Crystal, Theory, Remark, Reaction energy (each species adsorbed separately) [eV]
reaction CH2NH* → CHNH* + H* on Si-terminated ZrSi2(021) (axes c < a < b), rev-vdW-DF2, not checked against measurements, -0.06